| compound | case | functional | remark | result |
|---|---|---|---|---|
| tricarbonyl(1,3-cyclohexadiene)ruthenium adsorbed on bare Mo(110) | molecular adsorption, coverage 0.89 nm⁻² | r2SCAN+rVV10 | - | net Bader charge of the adsorbate -2.99 e; change in work function on adsorption (ΔΦ) -0.70 eV |
| GaCl3 on a Si(100)-(2×1) slab whose dimer atoms each carry one Cl | molecular adsorption, coverage 0.85 nm⁻² | r2SCAN+rVV10 | - | net Bader charge of the adsorbate -0.03 e; shift in the local vacuum level above the surface upon adsorption 0.45 eV |
| TiBr4 adsorbed on α-quartz SiO2(0001) with 9.7 × 10¹⁴ geminal silanols per cm² | molecular adsorption, coverage 0.70 nm⁻² | r2SCAN+rVV10 | - | net Bader charge of the adsorbate 0.01 e; shift in the local vacuum level above the surface upon adsorption 0.30 eV |
| cyclo-C(CCH3)CHCHCHCH adsorption structure on NiAl(110) with Al/Ni surface termination | - | rev-vdW-DF2 | - | net Bader charge of the adsorbate -1.38 e; ΔΦ upon adsorption (1 adsorbate per 0.94 nm²) -0.71 eV; maximum harmonic vibrational wavenumber of the adsorbate 3134 cm⁻¹ |
| Si2H6(ads) on C54-TiSi2(111) (Si-term., 10.3 Cl/nm² preadsorbed) | supercell area of 1.36 nm² | rev-vdW-DF2 | the surface itself rearranges; the layer rearranges into a lower form than its reference; an adsorbed state may be short-lived; it may split as it lands; the layer has a lower arrangement that the search missed; may include a further rebuilding of the surface | net Bader charge of the adsorbate 0.01 e; ΔΦ_ads 0.01 eV; maximum harmonic vibrational wavenumber of the adsorbate 2167 cm⁻¹ |
| ring-C6 adsorbed on Co/Si-terminated CoSi(100) | ring-C6: a ring of bare carbon atoms | rev-vdW-DF2 | the surface itself rearranges | net Bader charge of the adsorbate -3.17 e; ΔΦ upon adsorption (1 adsorbate per 1.17 nm²) 0.25 eV; maximum harmonic vibrational wavenumber of the adsorbate 1264 cm⁻¹ |
| adsorbed Cl atom on the Si-terminated tetragonal MoSi2(112) surface precovered with 4.8 Si atoms/nm² | supercell area of 1.24 nm² | rev-vdW-DF2 | an adsorbed state may be short-lived | net Bader charge of the adsorbate -0.74 e; ΔΦ_ads 0.14 eV; maximum harmonic vibrational wavenumber of the adsorbate 301 cm⁻¹ |
| Co/Si-terminated CoSi2(110) with adsorbed SiF | - | rev-vdW-DF2 | - | net Bader charge of the adsorbate 0.07 e; ΔΦ upon adsorption (1 adsorbate per 1.21 nm²) 0.12 eV; maximum harmonic vibrational wavenumber of the adsorbate 819 cm⁻¹ |
| adsorbed Ta(HF)(NH)F4 on ε-TaN(10-11) (N termination) | - | rev-vdW-DF2 | a bond is so stretched that an adsorbate may be little more than its pieces; some starts fell apart, so it may be short-lived | net Bader charge of the adsorbate -1.13 e; ΔΦ upon adsorption (1 adsorbate per 1.12 nm²) 0.59 eV; maximum harmonic vibrational wavenumber of the adsorbate 3638 cm⁻¹ |
| C2H4 adsorbed on the Rh(111) surface precovered with 4.0 × 10^14 CH/cm² | supercell area of 1.01 nm² | rev-vdW-DF2 | - | net Bader charge of the adsorbate -0.04 e; ΔΦ_ads -0.36 eV; maximum harmonic vibrational wavenumber of the adsorbate 3108 cm⁻¹ |
| H(ads) on Ru(0001) precovered with acac (C5H7O2) at 2.5 ligands/nm² | 1.59 nm² cell, acac: acetylacetonate | rev-vdW-DF2 | - | net Bader charge of the adsorbate -0.28 e; ΔΦ_ads -0.16 eV; maximum harmonic vibrational wavenumber of the adsorbate 1118 cm⁻¹ |
| BuPO3H2 adsorbed on bare Co(0001) | coverage 0.68 per nm², intact | r2SCAN+rVV10 | - | net Bader charge of the adsorbate -0.06 e; change in work function on adsorption (ΔΦ) -0.92 eV; size of the Hirshfeld-partitioned spin moment on the adsorbed species 0.05 μ_B |
| SiBr* on Si-terminated HfSi(210) (cell axes b < c < a) | - | rev-vdW-DF2 | some starts fell apart, so it may be short-lived | net Bader charge of the adsorbate -0.50 e; ΔΦ upon adsorption (1 adsorbate per 1.07 nm²) 0.22 eV; maximum harmonic vibrational wavenumber of the adsorbate 269 cm⁻¹ |
| adsorbed Ru(PF3) on Al-terminated RuAl(100) | - | rev-vdW-DF2 | - | net Bader charge of the adsorbate -1.96 e; ΔΦ upon adsorption (1 adsorbate per 1.07 nm²) 1.45 eV; maximum harmonic vibrational wavenumber of the adsorbate 797 cm⁻¹ |
| NO adsorption complex on OH-covered amorphous InGaZnO4, with 6.9 OH groups/nm² | molecular adsorption, coverage 0.86 nm⁻² | r2SCAN+rVV10 | one small patch, and a learned potential made the glass; the surface is metastable, as it has a lower form | net Bader charge of the adsorbate -0.07 e; shift in the local vacuum level above the surface upon adsorption 0.01 eV; size of the Hirshfeld-partitioned spin moment on the adsorbed species 0.92 μ_B |
| CHOH on F/Ir(111) at an F precoverage of 11.6 atoms/nm² | supercell area of 1.03 nm² | rev-vdW-DF2 | - | net Bader charge of the adsorbate 0.54 e; ΔΦ_ads -0.52 eV; maximum harmonic vibrational wavenumber of the adsorbate 2921 cm⁻¹ |
| HF adsorbed on the clean adatom–rest-atom reconstructed Ge(111)-(2×2) surface | molecular adsorption, coverage 0.60 nm⁻² | r2SCAN+rVV10 | - | net Bader charge of the adsorbate -0.09 e; shift in the local vacuum level above the surface upon adsorption 0.26 eV |
| Ni/Si-terminated NiSi(111) with adsorbed SiClI2 | - | rev-vdW-DF2 | - | net Bader charge of the adsorbate -0.13 e; ΔΦ upon adsorption (1 adsorbate per 1.16 nm²) 0.00 eV; maximum harmonic vibrational wavenumber of the adsorbate 508 cm⁻¹ |
| Br2 adsorbed on fluorinated α-Al2O3(0001), with 15.3 bridging F per nm² | coverage 0.73 per nm², intact | r2SCAN+rVV10 | - | net Bader charge of the adsorbate 0.02 e; shift in the local vacuum level above the surface upon adsorption 0.00 eV |
| Hf/N-terminated HfN(100) with adsorbed Hf(NH3)Br3 | - | rev-vdW-DF2 | the program warned about an electronic state | net Bader charge of the adsorbate -0.51 e; ΔΦ upon adsorption (1 adsorbate per 1.03 nm²) -0.12 eV; maximum harmonic vibrational wavenumber of the adsorbate 3433 cm⁻¹ |
| C2H5OH adsorbed on bare Cu(100) | molecular adsorption, coverage 0.99 nm⁻² | r2SCAN+rVV10 | - | net Bader charge of the adsorbate -0.01 e; change in work function on adsorption (ΔΦ) -0.76 eV |
| AlMe3 adsorbed on β-Si3N4(0001) with 6.0 Cl and 6.0 NH per nm² | molecular adsorption, coverage 0.67 nm⁻² | r2SCAN+rVV10 | at best metastable, as a reacted form is lower in r2SCAN+rVV10 | net Bader charge of the adsorbate 0.01 e; shift in the local vacuum level above the surface upon adsorption 0.19 eV |
| Al/Co-terminated CoAl(110) with adsorbed CH3CCHC(CH3)O | - | rev-vdW-DF2 | - | net Bader charge of the adsorbate -1.75 e; ΔΦ upon adsorption (1 adsorbate per 0.91 nm²) -0.82 eV; maximum harmonic vibrational wavenumber of the adsorbate 3026 cm⁻¹ |
| Al/Rh-terminated RhAl(110) with adsorbed Si2 | - | rev-vdW-DF2 | an adsorbate's atoms are at most weakly bonded to each other | net Bader charge of the adsorbate 0.09 e; ΔΦ upon adsorption (1 adsorbate per 1.01 nm²) -0.11 eV; maximum harmonic vibrational wavenumber of the adsorbate 301 cm⁻¹ |
| W(NtBu)2(NMe2)2 adsorbed on amorphous HfO2 with 6.7 OH per nm² | molecular adsorption, coverage 0.42 nm⁻² | r2SCAN+rVV10 | one small patch, and a learned potential made the glass; at best metastable, as a reacted form is lower in r2SCAN+rVV10 | net Bader charge of the adsorbate 0.07 e; shift in the local vacuum level above the surface upon adsorption -0.38 eV |
| acac adsorbed on Si-terminated PtSi(011) (axes b < a < c) | acac: acetylacetonate | rev-vdW-DF2 | - | net Bader charge of the adsorbate -1.08 e; ΔΦ upon adsorption (1 adsorbate per 1.58 nm²) -0.89 eV; maximum harmonic vibrational wavenumber of the adsorbate 3095 cm⁻¹ |
| 1,3-dimethylimidazol-2-ylidene adsorbed on bare α-MoO3(010) | coverage 0.77 per nm², intact | r2SCAN+rVV10 | - | net Bader charge of the adsorbate 1.47 e; shift in the local vacuum level above the surface upon adsorption -1.92 eV; size of the Hirshfeld-partitioned spin moment on the adsorbed species 0.01 μ_B |
| HF adsorbed on TiN(111), with a full layer of O in the places of the next N | coverage 1.08 per nm², intact | r2SCAN+rVV10 | an idealized termination | net Bader charge of the adsorbate -0.03 e; change in work function on adsorption (ΔΦ) 0.76 eV |
| CH2CH2I(ads) on Ni(111) | - | rev-vdW-DF2 | some starts fell apart, so it may be short-lived | net Bader charge of the adsorbate -0.30 e; ΔΦ upon adsorption (1 adsorbate per 0.85 nm²) 0.15 eV; maximum harmonic vibrational wavenumber of the adsorbate 3072 cm⁻¹ |
| MoO2(NH2)* on the Mo/N-terminated β-Mo2N(001) surface | - | rev-vdW-DF2 | - | net Bader charge of the adsorbate -1.01 e; ΔΦ upon adsorption (1 adsorbate per 1.08 nm²) -0.12 eV; maximum harmonic vibrational wavenumber of the adsorbate 3431 cm⁻¹ |
| dicobalt hexacarbonyl tert-butylacetylene adsorbed on bare MgO(100) | molecular adsorption, coverage 0.71 nm⁻² | r2SCAN+rVV10 | - | net Bader charge of the adsorbate -0.16 e; shift in the local vacuum level above the surface upon adsorption -0.02 eV |
| Mo(CO)6 on substrate-free graphene | molecular adsorption, coverage 0.77 nm⁻² | r2SCAN+rVV10 | - | net Bader charge of the adsorbate -0.02 e; change in work function on adsorption (ΔΦ) 0.02 eV |